## W2MoS3Se3, sheet, +1.2% uniaxial strain in its plane, at right angles to a shortest lattice vector
BLYP results
calculated smallest direct gap: 1.554 eV

## Na₂VTeO₆ in R3, rhombohedral
PBE+U results
volume: 13 Å³/atom

## Ba₃Ti₂PbO₉ in Amm2, orthorhombic
SevenNet-l3i5 (machine-learned potential) results
formation energy: -2.6 eV/atom

## CuZnH₃ in Pm3̄m, cubic, at 12 GPa
PET-OMat-S (machine-learned potential) results
volume: 8 Å³/atom

## Zr2GeSiS2 in P-4m2
PET-OMat-S (machine-learned potential) results
bulk modulus: 120 GPa

## MgCd2Zn3O6 in Cm, +1.5% uniaxial strain along [001]
DFT (LDA) results
calculated band gap: 0.3 eV

## Mn₂SnS₄ in Cmmm, orthorhombic, +2.4% biaxial strain in the (001) plane, other dimensions held
DFT-PBEsol results
net magnetic moment: 0.0 μB/atom

## Ni₅Al₃ in Cmmm, orthorhombic
DFT (LDA) results
calculated band gap: 0.0 eV